DFT results

* pseudobrookite-type Al2TiO5, substitutional Cu impurity at the Al site (CuAl), substituted fraction x = 1/12: PET-OMat-S+D3(BJ) (machine-learned potential) energy of substitution 7.27 eV
* orthorhombic CoPS in Pmn21, neutral Co antisite on the S site (CoS), 24-site supercell, all Δμ = 0 relative to the elemental phases: GGA-PBEsol (remark: doubtful) E_form 3.51 eV